Computed values

| Compound | Symmetry | System | Method | Remark | Result |
|---|---|---|---|---|---|
| bare, unpassivated amorphous InGaZnO<sub>4</sub> | - | surface In atom (bonded to 4 O, and to O of the adsorbate; 1.2 Å below the adsorbate-free surface's top heavy atom) beside intact adsorbed RuO4, areal coverage of 0.86 per square nanometer | r2SCAN ΔSCF on r2SCAN+rVV10 geometries | its lab check passed, but had no case like this; one small patch, and a learned potential made the glass; its calibration, in a metal, may not carry over | E<sub>B</sub>(In 3d5/2) (adsorbate-free surface E<sub>vac</sub> = 0, calibrated to one experimental line) 450.58 eV |
| pristine ruthenium (0001) substrate | - | F atom (bonded to Ta; F-Ta 1.88 Å) of intact adsorbed TaF5, areal coverage of 0.99 per square nanometer | r2SCAN ΔSCF on r2SCAN+rVV10 geometries | its lab check passed, but had no case like this; a charge-transfer final state, so the main line may lie higher | BE(F 1s) relative to the Fermi edge with single-line experimental calibration 684.01 eV |
| HfO2/SiO2 on Si(110) | - | O atom (bonded to 2 Si at 1.60 to 1.69 Å with an angle of 140°; 3.3 Å from the defect's centre; 0.7 Å into the amorphous SiO2 from the Si/SiO2 interface at the channel's upper face) at a Si dangling bond (backed by three Si, a centre of the Pb family) (charge -1; 0.4 Å into the Si from the Si/SiO2 interface at the channel's upper face) in a stack | hybrid DFT (HSE06) | one small model of the interface | IAO atomic charge of oxygen in the electronic ground state -0.90 e |
| SiH<sub>2</sub>Cl<sub>2</sub> + H<sub>2</sub>O<sub>2</sub> → SiHCl<sub>2</sub>OOH + H<sub>2</sub> (gas-phase protonolysis) | - | - | PBE0-D3(BJ)//ωB97X-D3(BJ) | - | H(products) − H(reactants) at 298 K -78.6 kJ mol⁻¹ |
| gaseous InMe3(NMe3) | - | name: trimethyl(trimethylamine)indium | PBE0-D3(BJ)//ωB97X-D3(BJ) | not checked against measurements | ionisation energy (vertical) 8.13 eV; adiabatic ionization energy 7.22 eV |
| gaseous AlMe2 | - | name: dimethylaluminium | binary-encounter-Bethe (BEB) theory on Hartree-Fock orbitals with an ωB97M-V threshold | not checked against measurements | total electron-impact ionization cross section at 50 eV 9.64 Å²; total electron-impact ionization cross section at 70 eV 9.76 Å²; total electron-impact ionization cross section at 100 eV 9.14 Å²; total electron-impact ionization cross section at 200 eV 6.88 Å²; total electron-impact ionization cross section at 500 eV 3.87 Å²; total electron-impact ionization cross section at 1000 eV 2.31 Å² |
| gaseous Pt(CO)2(PH3)⁻ | - | doublet, anion of: dicarbonyl(phosphine)platinum | ωB97X-D3(BJ) | - | Pt Hirshfeld charge -0.14 e; q<sub>Hirshfeld</sub> per CO ligand -0.37 e; Hirshfeld fragment charge q(phosphine) -0.11 e; Hirshfeld spin population on the Pt atom 0.22; Hirshfeld spin population per carbonyl ligand 0.31; Hirshfeld spin on the phosphine ligand 0.15 |
| rhombohedral LaAlO<sub>3</sub> | R-3c, No. 167 | V<sub>O</sub>–V<sub>Al</sub> pair, lowest-energy structure taken separately for each charge | hybrid DFT (HSE06) | rough, as the host's stress is far from linear; the supercell may bias an open shell's anisotropy; not checked against measurements | (-2/-3) charge transition level above the VBM at -1.5% hydrostatic volume change 4.742 eV; (-2/-3) charge transition level above the VBM at +1.5% hydrostatic volume change 4.667 eV; ε(-2/-3) − E<sub>VBM</sub> at +2% biaxial (001) strain 4.575 eV; Fermi level above E<sub>V</sub> at which the stable charge state changes between -2 and -3, for the lowest-energy defect orientation at -1% strain under uniaxial stress along [100] 4.623 eV; Fermi level above E<sub>V</sub> at which the stable charge state changes between -2 and -3, for the lowest-energy defect orientation at +1% strain under uniaxial stress along [100] 4.664 eV |
| CH<sub>3</sub>NC(CH<sub>3</sub>)NCH* on Al/Ni-terminated NiAl(110) | - | - | r2SCAN+rVV10//rev-vdW-DF2 | the same calculation in rev-vdW-DF2 missed its lab check | formation energy relative to CH<sub>4</sub>(g), NH<sub>3</sub>(g) and H<sub>2</sub>(g) 4.78 eV |
| an intermediate of the gas-phase oxidative addition Pt(CH3)2 + SiH2Cl2 → Pt(SiH2Cl)(CH3)2Cl | - | singlet, with both the old and the new bonds | ωB97M-V//ωB97X-D3(BJ) | not checked against measurements | H<sub>rel</sub> (298 K, separated reactants as zero) -100.9 kJ mol⁻¹ |
| atomic H adsorbed on Al-terminated RuAl(100) precovered with 14.9 F per nm² | - | 1.07 nm² cell | rev-vdW-DF2 | the surface itself rearranges | total net Bader charge summed over the adsorbate atoms -0.46 e; change in work function due to adsorption 0.13 eV; highest harmonic vibrational frequency of the adsorbate 1169 cm-1 |
| (01-12) surface of α-AlF<sub>3</sub> at its pentacoordinate site | - | ligand transfer F* + BBr3 → Br* + BFBr2, which hands Br to a top Al atom (originally bonded to 5 F), simulation cell with a 1.92 nm² cross-section parallel to the surface | r2SCAN+rVV10 | - | ΔZPE of activation from the adsorbed state -0.01 eV; ΔZPE of the transition state relative to the separated reactants 0.03 eV; zero-point energy contribution to the adsorption energy prior to reaction 0.04 eV |